Within PET-OMat-S (machine-learned potential), a Si dopant on a Ge site in BaMg₂AgGe (space group I4mm, no. 107) (1 of 5 replaced) is found to have an energy of substitution of 0.43 eV.